compound, symmetry, system, theory, remark, substitution energy [eV]
Pd2MnTe4, I41/amd, "Se substituting for Te, 1 in 16", MACE-MPA-0 (machine-learned potential), -, -0.05
L21 NbRu2Al, -, "zinc dopant on a ruthenium site, site fraction 1/16", rVV10, doubtful: it includes the strain energy of another functional's geometry, 1.64
MgC2, "P42/mnm, no. 136", "titanium dopant on a magnesium site, site fraction 1/16", r²SCAN, -, 0.08
In2GaAlTe4, I-42m, "Pb substituting for In, 1 in 8", HSE, doubtful: it includes the strain energy of another functional's geometry, 0.43
ordered SrMg0.25Zn0.75, "Pmm2, no. 25", "hafnium dopant on a strontium site (next to 2 Mg and 5 Zn), site fraction 1/16", r²SCAN+SOC, doubtful: it includes the strain energy of another functional's geometry, 1.46
HfSTe, P-3m1, "Sb substituting for Te, 1 in 8", r²SCAN+D3(BJ), doubtful, 1.48
Ca3Ir4Si4, I-42m, "Co substituting for Ir, 1 in 12", GGA-PBEsol, -, 0.68
V2O3F3, "P1, no. 1", "niobium dopant on a vanadium site (site 1 of 4), site fraction 1/12", GGA-PBEsol, doubtful: two programs disagree under PBEsol, -1.13
Sr3Zn2Sn2, C2/m, "Y substituting for Sr (12-fold site), 1 in 15", PET-MAD-S 1.6 (machine-learned potential), -, 0.11
ZnIn2S2Se2, "P1, no. 1", "copper dopant on a zinc site, site fraction 1/5", GGA-PBEsol, -, 1.64
HfCoSi, Pnma, "Bi substituting for Co, 1 in 8", HSE, -, 3.67
Hf3Sn2S3Se7, "P3m1, no. 156", "arsenic dopant on a sulfur site (site 2 of 3), site fraction 1/9", GGA-PBEsol, doubtful: it includes the strain energy of another functional's geometry, 2.47
NpIn3, "Pm-3m, no. 221", "zirconium dopant on a neptunium site, site fraction 1/8", GGA-PBEsol, doubtful, -1.23
BaPtGe3, "I4mm, no. 107", "iron dopant on a platinum site, site fraction 1/5", r²SCAN, -, 2.62
Ti4Al, "C2/c, no. 15", "thallium dopant on an aluminum site, site fraction 1/6", r²SCAN, -, 1.03
RbPt2Se3, "R-3m, no. 166", "sulfur dopant on a selenium site, site fraction 1/12", r²SCAN, -, -0.11
Nb3Te4, "P63/m, no. 176", "bismuth dopant on a niobium site, site fraction 1/12", vdW-DF2, doubtful: it includes the strain energy of another functional's geometry, 1.95
ilmenite-type NiTiO3, -, "chlorine dopant on an oxygen site, site fraction 1/24", HSE, not the ground state; doubtful: it includes the strain energy of another functional's geometry, 4.08
Au7Ag3Sn2, P2/m, "Bi substituting for Sn, 1 in 4", r²SCAN, -, 0.42
Cu2ZnSiSTe3, "Cm, no. 8", "arsenic dopant on a tellurium site (site 1 of 2), site fraction 1/12", DFT-LDA, doubtful: it includes the strain energy of another functional's geometry, 0.52
Mo2GaC MAX phase, -, "hafnium dopant on a molybdenum site, site fraction 1/16", MS-PBEl, doubtful: it includes the strain energy of another functional's geometry, -1.51
ordered CuBS1.5Se0.5, "C2, no. 5", "tellurium dopant on a sulfur site (site 2 of 2), site fraction 1/12", r²SCAN+rVV10, -, 1.85
ordered Ga0.875Al0.125Te0.375Se0.625, "P3m1, no. 156", "chlorine dopant on a selenium site (site 2 of 5), site fraction 1/15", rVV10, -, 0.75
wurtz-stannite MgCu2SiS4, -, "titanium dopant on a copper site, site fraction 1/8", r²SCAN+rVV10, doubtful: it includes the strain energy of another functional's geometry, 0.74